{"compound": "amorphous indium zinc oxide with an atomic In:Zn ratio of 1:3", "system": "hydroxyl's O at interstitial H (charge +1)", "method": "r²SCAN with half a core hole", "remark": "such values missed their lab check; a learned potential made the glass; some sites include a lasting rearrangement of the glass", "shift of the intensity-weighted mean energy of the oxygen K-edge absorption from the same atom's defect-free value, averaged across 31 sites [eV]": 1.40, "O K-edge absorption centroid shift relative to the same atom without the defect, minimum over 31 sites [eV]": 0.96, "first-moment (centroid) shift ΔE of the O K-edge absorption versus the same atom in the defect-free host, highest of 31 sites [eV]": 1.75, "site-to-site variation in the centroid shift of the oxygen K-edge absorption spectrum (1σ, 31 sites) [eV]": 0.25, "first-moment (centroid) shift ΔE of the O K-edge absorption versus the same atom in the defect-free host, mean for the 6 sites coordinated to 2 In and 1 Zn [eV]": 1.49, "first-moment (centroid) shift ΔE of the O K-edge absorption versus the same atom in the defect-free host, mean for the 4 sites coordinated to 1 In and 1 Zn [eV]": 1.50}